BaAg2 (P6/mmm), (11-20) surface, 7.2 Å film | optB88-vdW | work function: 3.24 eV